First-principles data

According to Stillinger-Weber (force field), ordered CdS0.5Te0.25Se0.25 (Amm2, no. 38) has a bulk modulus B_0 of 54 GPa.
According to rigid-ion Morse (force field), CaMnSnO4 (Imma) has a bulk modulus B_0 of 116 GPa.
At the EAM (force field) level, Fe2CoPt3Ni2 (Cmmm) shows a bulk modulus B_0 of 196 GPa.
According to DFT-PBEsol, GaBSb2 (P-4m2, no. 115) has a bulk modulus B_0 of 72 GPa.